Within LAK on r2SCAN geometries, an O atom (bonded to 1 In, 1 Ga and 2 Zn; 3.69 Å from the defect) at interstitial H (charge -1; as a hydroxyl; nearest metals In at 2.6 Å, In at 2.6 Å, Ga at 2.7 Å, Ga at 2.8 Å and In at 2.8 Å) in a-InGaZnO4 at a low density of 5.24 g/cm³ (remark: such values missed their lab check; a learned potential made the glass; metals trap two of the electrons, and in HSE06 such forms are almost never as stable as charge +1) is found to have a NQCC C_Q for ¹⁷O of -2.04 MHz.